Computed values

| Compound | Space group | System | Functional | Remark | Result |
|---|---|---|---|---|---|
| clean GaAs(001)-c(4×4)β surface | - | reaction PH2C(CH3)3(g) → PHC(CH3)3* + H* (dissociative adsorption) at the two atoms of one dimer (bare As and bare As), dimer in the middle position of its block, in-plane cell area 1.28 nm² | RPBE//r2SCAN+rVV10 | not checked against measurements | E_ads before reaction (negative = bound) 0.24 eV; reaction energy relative to the separated reactants, product at the best site found 0.56 eV |
| a-InGaZnO (In:Ga:Zn = 2:2:1) | - | O atom (bonded to 1 In and 2 Ga; 3.10 Å from the defect) at interstitial H (charge -1; as H on metal; nearest metals In at 1.9 Å, In at 2.0 Å, Zn at 2.5 Å, Ga at 2.7 Å and Zn at 3.1 Å) | r²SCAN | such values missed their lab check; a learned potential made the glass; usually not the lowest form at this charge; includes a lasting rearrangement of the glass; the sign means little, as η is near 1 | ¹⁷O NMR quadrupolar coupling parameter C_Q -4.14 MHz; quadrupole asymmetry parameter η 0.90 |
| beta-Ga2O3 | C2/m | Cr on Ga's site, on the Ga site with 4 O neighbours at a mean 1.84 Å, net spin 1 μB at charge +2 and 2 μB at charge +1, in a metastable form at charge +1 | HISS | this method missed its lab check | (2+/+) defect level above the top of the valence band 1.23 eV; (2+/+) defect level below the bottom of the conduction band 4.16 eV |
| quartz (silicon dioxide) | P3_221 | Bi incorporated on the Si sublattice, most favourable atomic arrangement for each defect charge | DD-r2SCAN | a doubtful state; not checked against measurements | (0/−) defect level above the top of the valence band 4.88 eV; ∂(ε(0/-1) − E_VBM)/∂P 82 meV/GPa; rate of change with pressure of EC − ET for the (0/-1) level 47 meV/GPa |